| Formula | Case | Method | Remark | Solution energy per Ga from beta-Ga2O3, precipitating monoclinic HfO2 [eV per Ga] | Δ(ΔE_vac) on doping (higher minus lower vacuum-level face of the undoped film) [eV] |
|---|---|---|---|---|---|
| freestanding (100)-oriented Hf0.5Zr0.5O2 thin film 6 cation layers thick, cut from the ferroelectric orthorhombic Pca2_1 phase | polar axis c, Hf and Zr in alternate planes, 1×2 cell, bare, doped with 2 Ga for Hf and 1 O vacancy per 51 Å² cell, dopants in the outermost cation layer at the face with the lower vacuum level before doping | PBEsol on r2SCAN+rVV10 geometries | not checked against measurements; the doped film is only metastable | -0.287 | -0.23 |